Computed values

Task: estimate the r2SCAN on r2SCAN+rVV10 geometries result for a surface Al atom (bonded to 3 O, and to N of the adsorbate; 0.3 Å above the adsorbate-free surface's top heavy atom) beside reacted SiH3(NEt2) (split into C4H12NSi (on Al and O) and H (on Al)) on bare α-Al2O3(0001) (coverage 0.73 per nm²) (remark: other products may be lower).
Answer: ground-state q_Bader(Al) 2.46 e and atoms-in-molecules (AIM) charge on Al with the core vacancy present and its charge counted 2.93 e